Computed values

Formula & Space group & Theory & Remark & Result \\
\hline
Cu2Sb & P4/nmm & TASK & not checked against measurements & ballistic conductance per unit area across the (001) plane 0.555 ×10¹⁵ S/m²; ballistic conductance per unit area across the (100) plane 0.689 ×10¹⁵ S/m²; ballistic conductance per unit area across the (110) plane 0.676 ×10¹⁵ S/m²; ballistic conductance per unit area across the (101) plane 0.643 ×10¹⁵ S/m²; ballistic conductance per unit area across the (111) plane 0.650 ×10¹⁵ S/m²; average Sharvin conductance per unit area over all plane orientations 0.639 ×10¹⁵ S/m² \\
decomposition of surface-bound CHCCH to surface-bound CHCC and hydrogen adatom on Mo(111) & - & RPBE//rev-vdW-DF2 & not checked against measurements & ΔE of reaction with adsorbates at infinite separation -0.21 eV \\